First-principles data

- amorphous HfO2 with 6.7 OH/nm², reaction O-H* + LaCp3 → O-La(C5H5)2* + CpH (LaCp3 = tris(cyclopentadienyl)lanthanum), lateral cell area 1.19 nm², under 10 Pa of gas: transition-state theory on ωB97M-V//r2SCAN+rVV10 (remark: r2SCAN+rVV10 missed its lab check on sticking probabilities; one patch of a glass that a learned potential made) Arrhenius activation energy of the reaction from the adsorbed state at 250 °C 0.50 eV, log10 of the rate constant from the adsorbed state in s⁻¹ at 250 °C 7.8, decadic logarithm of the reverse reaction rate constant, k in s⁻¹, at 250 °C 5.0, log10 of the probability of reaction per gas-surface collision at 250 °C 0.0